DFT results

crystal, space group, case, theory, remark, CBM depth below vacuum [eV], experiment
CdZnSSe, R3m, "(11-20) surface, 8.0 Å film", r2SCAN meta-GGA, -, 3.96, -
Ga₃PAs₂(112̄0) surface, No. 156, 5.9 Å film, PBE0@PBE, -, 4.34, -
karrooite (MgTi2O5), Cmcm, "(001) surface, 10.1 Å film", DFT (PBE), -, 3.93, -
ordered PbSe₀.₅S₀.₅, -, 2D sheet, DFT-LDA, -, 3.50, -
PbSnSSe, R3m, "(11-20) surface, 8.4 Å film", rVV10, -, 3.71, -
alpha-germanium telluride(112̄0) surface, -, 4.2 Å film, HSE06@PBE, -, 3.86, "GeTe (R3m): electron affinity 4.2 eV (2e+20 carriers per cm³, from Al-Al2O3-GeTe junction, tunnelling)"
InGaTe5, I-4, "(100) surface, 15.9 Å film", DFT (PBEsol), -, 4.48, -
hafnium diselenide (HfSe₂), -, 2D sheet, HSE06 hybrid DFT, -, 4.79, -
α-cristobalite SiO2, P41212, "(100) surface, 7.6 Å film", PBE+D3(BJ), -, 2.44, SiO2 (amorphous): electron affinity 0.9 eV (298 K)
ordered GaP₀.₅As₀.₅(100) surface, No. 12, 13.1 Å film, DFT (PBE), -, 4.39, -
ordered Ge₀.₅Si₀.₅O₂(110) surface, No. 109, 4.3 Å film, DFT (PBE), -, 5.46, -
CuPt-ordered GaAs₀.₅Sb₀.₅(112̄0) surface, No. 160, 4.2 Å film, DFT (PBEsol), -, 3.84, -
Hg₃Zn₂CdS₃Se₃(101̄0) surface, No. 157, 6.2 Å film, r2SCAN meta-GGA, -, 4.12, -
Mg5ZnO6, Cmmm, "(010) surface, 19.0 Å film", LAK, -, 1.59, -
β-silver telluride(010) surface, No. 14, 4.5 Å film, DFT (PBE), -, 3.89, -
Cs2PdC2, P-3m1, "(11-20) surface, 5.8 Å film", DFT (PBE), -, 0.71, -
chalcopyrite zinc tin arsenide(110) surface, -, 4.1 Å film, PW91, -, 4.08, -
Hf2ZrS6, -, sheet, DFT (PBE), -, 5.20, -
Sc2AlN3, I4/mmm, "(001) surface, 6.5 Å film", DFT (PBEsol), -, 2.38, -
wurtzite cadmium oxide(101̄0) surface, -, 15.7 Å film, DFT (PBEsol), -, 5.50, -
ordered CdBr₁.₅Cl₀.₅, -, 2D sheet, PBE+D3, -, 3.92, -
Cd₃S₂Se(100) surface, No. 44, 8.4 Å film, HSE06 hybrid DFT, -, 3.97, -
In2S3, R-3c, "(0001) surface, 5.9 Å film", DFT (PBEsol), -, 4.60, -
WMo2S3Se3, Cm, "sheet, 1 layer", PBE+D3(BJ), doubtful, 3.50, -
ordered Sc₀.₅Al₀.₅N(110) surface, No. 123, 10.7 Å film, DFT-LDA, -, 2.74, -
monoclinic GaAlO₃(100) surface, No. 12, 11.8 Å film, HSE06@PBE, -, 3.44, -
WSSe, -, 2D sheet, DFT (PBEsol), doubtful, 3.28, -
MgZn₅O₆(101̄0) surface, No. 157, 14.6 Å film, DFT (PBEsol), -, 4.88, -
palladium selenite (PdSeO₃), No. 11, "2D sheet, 2 layers", HSE06@PBE, -, 3.77, -
hexagonal diamond tin(0001) surface, No. 194, "3.9 Å film, hydrogen-capped", r²SCAN+D3(BJ), -, 4.37, -
W₂Mo₂S₅Se₃, No. 8, "2D sheet, 2 layers", PBE+D3(BJ), doubtful, 3.77, -
KSbS2, C2/c, "(001) surface, 11.9 Å film", r2SCAN meta-GGA, -, 3.28, -